Computed values

With PBEsol, we obtain for Li2CoSnO4 [P2/m] a highest zone-centre vibration of the computed cell of 554.8 cm⁻¹ and a largest spin moment on one atom of 2.524 μB.